•N≡Al2Ga dangling bond with an added F, near the interface of Si₃N₄ on polar-face Al₀.₂₅Ga₀.₇₅N, 1.0 Å from the Si₃N₄/N-face Al₀.₂₅Ga₀.₇₅N(0001̄) interface (interface 2), on the Al₀.₂₅Ga₀.₇₅N side / HSE (remark: one site in one model; the site was built around H, so may be tight; a lower structure may be missing; a nearby site is lower; a lower state of another sort isn't counted; not checked against measurements) / E_bind of F (isolated-atom reference, positive = stable against loss of the atom), same charge 0 with and without the atom 2.70 eV / fluorine binding energy referenced to the free atom (Fermi energy at the Al₀.₂₅Ga₀.₇₅N valence-band maximum, positive if favourable) 2.70 eV
(V_O + F) near the interface of GaN(0001) with overlying Al₂O₃, N-face (0001̄) GaN/a-Al₂O₃ interface 2, 1.1 Å into the Al₂O₃ / HSE (remark: one site in one model; the defect moves or rebonds away from this site; not checked against measurements) / E_bind(F) (isolated-atom reference, exothermic positive, EF at midgap of GaN) 6.71 eV / BE w.r.t. free F atom (positive = bound, EF at GaN CB edge) 5.11 eV